Computed values

- CaMgPd2Si2 (P-3m1): r²SCAN+rVV10 D(E) averaged from about 0.2 eV below to about 0.2 eV above E_F 0.391 states/eV per atom
- Li₂Sn₃PbTe₆ (C2/m): PBEsol D(E) averaged from about 0.4 eV below to about 0.4 eV above E_F 0.364 states/eV per atom
- MoRh₈ (I4/mmm): GFN1-xTB (tight binding) lowest zone-center optical phonon frequency (negative if imaginary) 91.48 1/cm
- AsSbSeTe2 (C2), at 3 GPa: PBEsol lattice parameter a 10.02 Å, lattice constant b 7.498 Å, c-axis lattice parameter 7.134 Å, ρ 6.868 g/cm3, mean NN distance 2.633 Å, minimum distance from Se to its nearest neighbors 2.443 Å
- ordered Mg₀.₂₅Cd₀.₅Hg₀.₂₅Se (P3m1): LDA (remark: doubtful: the gap is so narrow that the bands may be inverted) electron effective mass 0.04 m_0
- UCo₂ (Fd3̄m): LDA (remark: doubtful: it includes the strain energy of another functional's geometry) E_f -0.3 eV per atom
- Rb3AuGe4 (Pmmn), on the lattice of Cs3AuGe4: PBEsol electron effective mass 0.37 m_0
- Zr₃Se₂Te₄ (P3̄m1), -2.25% biaxial (0001) strain at constant perpendicular cell length: r²SCAN+D3(BJ) mean NN distance 2.815 Å, minimum distance from Se to its nearest neighbors 2.697 Å, longest Se–neighbour distance in the first coordination sphere 2.697 Å